DFT results

monoclinic zirconium(IV) oxide (space group No. 14), vacancy on the oxygen sublattice, charge +1, spin 1/2, on the O site with 3 Zr at a mean 2.09 Å, about C1 symmetry, nucleus: Zr with 6 O at 2.05 to 2.17 Å, 4.15 Å from the atom with the most spin
functional: DD-PBE0 on HSE06 geometries
atomic spin population (Voronoi partitioning): 0.177 electrons